Computed values

formula & space group & system & theory & remark & orientationally averaged effective hole mass (harmonic average) [m0] \\
\hline
rhombohedral C$_3$H$_{12}$AlN & #160 & +1.2% biaxial strain in the (11-20) plane & r²SCAN+D3(BJ) & doubtful & 3.420 \\